At the r²SCAN level, Ba2LaPd9 (space group R-3m) shows a net magnetization of 0.00 μB/atom.